Task: estimate the HSE06 on r²SCAN geometries result for an O atom (bonded to 1 In, 1 Ga and 1 Zn; 3.17 Å from the defect) at an O vacancy holding one H (charge +1; as H on metal; the missing O was bonded to 2 In and 1 Ga; nearest metals Ga at 1.7 Å, In at 2.0 Å, In at 2.4 Å, Ga at 3.3 Å and Zn at 3.8 Å) in low-density amorphous InGaZnO4 (4.75 g/cm³) (remark: such values missed their lab check; a learned potential made the glass).
Answer: ¹⁷O quadrupole coupling C_Q (eQV_zz/h) 5.11 MHz